compound, symmetry, case, theory, remark, result
Ag3GaBi3S8, "R-3m, No. 166", "neutral Ag self-interstitial, 30-atom host supercell, chemical potentials taken from the elemental phases", LDA, doubtful: it includes the strain energy of another functional's geometry, formation energy -0.46 eV
Ir8Rh, -, "thin film exposing the (100) face, approx. thickness: 8 Å, orientation: {110} (parent cubic basis), substitution: Co for outermost Ir", PBEsol, -, work function 4.55 eV
(111) Rh3Ga surface, "Pm-3m, No. 221", d_slab = 8.8 Å, HSE12s, doubtful: it includes the strain energy of another functional's geometry, surface energy 1.66 J/m2
Ga5AlN5As, Cm, "neutral Ga vacancy (site 1 of 5), 36-atom cell", r2SCAN, -, largest shift of a host atom 0.472 Å